formula, space group, system, method, result
boron thiophosphate, I222, "neutral P_S, biaxial ε∥ = +2.4% on (001), 36 atoms/cell", rev-vdW-DF2, average outward displacement of the defect's nearest neighbors -0.009 Å; largest displacement of a host atom 0.077 Å
hafnium(IV) telluride, P-3m1, "nanosheet, N = 3 layers", PBE+D3(BJ), work function 4.75 eV
Ga4TeSe2S, P3m1, "Sb_Se (site 1 of 2), on 1 of 8 sublattice sites", HSE, theoretical E_gap (HOMO-LUMO) 0.000 eV
MgZnSSe(11-20) slab, P3m1, t_film = 8.0 Å, HSE06@PBE, ionisation energy 6.80 eV
3R-zirconium(II) chloride, -, "nanosheet, N = 2 layers", HSE06@PBE, theoretical Eg 1.44 eV
Hf2ZrNbN4, Cmmm, "neutral V_N (next to 4 Hf, 1 Nb and 1 Zr), 32-atom supercell, referenced to the pure elements", GGA-PBEsol, defect formation energy 3.11 eV
VPt3, Pm-3m, "(111) surface, 8.9 Å film", GGA-PBEsol, "near-Fermi-level density of states (DOS, window half-width ≈ 0.2 eV) 1.169 states/eV per atom; spin polarization P close to the Fermi level 58.15 %; largest atomic spin magnetic moment 1.098 μB"
CoNi4Al5(110) slab, P4/m, t_film = 13.7 Å, MACE-MPA-0 (machine-learned potential), specific surface energy 2.19 J m-2